Computed values

Q: What does r²SCAN give for a bismuth-on-tin substitution (Bi_Sn) in Al1 La9 Sn2 (space group P4/mmm) (1 out of 4)?
A: The substitution energy is -0.19 eV.

Q: What does r²SCAN give for Mg substituting for Ag in Pd5AgSi (space group P4/mmm) (1 in 4)?
A: The substitution energy is -1.68 eV.

Task: estimate the AM05 result for a strontium-on-lead substitution (Sr_Pb) in beta-PbO2 (1 out of 8) (remark: doubtful: it includes the strain energy of another functional's geometry).
Answer: substitution energy -0.17 eV

Q: What does rev-vdW-DF2 give for an aluminum-on-germanium substitution (Al_Ge) (site 1 of 3) in Ge4 Ni3 Pd1 Sr2 (space group C222) (1 out of 12) (remark: doubtful: it includes the strain energy of another functional's geometry)?
A: The substitution energy is 0.02 eV.

Q: What does r²SCAN give for a bismuth-on-platinum substitution (Bi_Pt) in L12-ordered CoPt3 (1 out of 24) (remark: doubtful: it includes the strain energy of another functional's geometry)?
A: The substitution energy is 1.25 eV.

Q: What does r²SCAN give for an iron-on-nickel substitution (Fe_Ni) in Al1 Cu1 Ni1 Pt1 (space group Pmmm) (1 out of 8)?
A: The substitution energy is 0.78 eV.

Task: estimate the HSE06 result for an arsenic-on-germanium substitution (As_Ge) in Ge1 Ir2 Mg4 Si1 (space group P-6m2) (1 out of 4).
Answer: substitution energy -0.05 eV

Q: What does r²SCAN give for a germanium-on-indium substitution (Ge_In) (9-fold site) in In5 Pt1 Y3 (space group P31m) (1 out of 15)?
A: The substitution energy is -0.28 eV.

Task: estimate the r²SCAN+rVV10 result for a hafnium-on-tantalum substitution (Hf_Ta) in Nb2 Rh3 Ta1 (space group P4/mmm) (1 out of 4).
Answer: substitution energy -0.23 eV

Q: What does r²SCAN give for Mg substituting for Al (site 1 of 2) in D022 TaAl3 (space group I4/mmm) (1 in 27)?
A: The substitution energy is 0.87 eV.

Q: What does MACE-MPA-0 (machine-learned potential) give for a nitrogen-on-oxygen substitution (N_O) (site 2 of 5) in O12 Ta1 Ti5 (space group C2/m) (1 out of 24)?
A: The substitution energy is 3.11 eV.

Q: What does r²SCAN+SOC give for Pb substituting for Bi in Sr5Ga5Bi (space group P-6m2) (1 in 4) (remark: doubtful: it includes the strain energy of another functional's geometry)?
A: The substitution energy is 0.40 eV.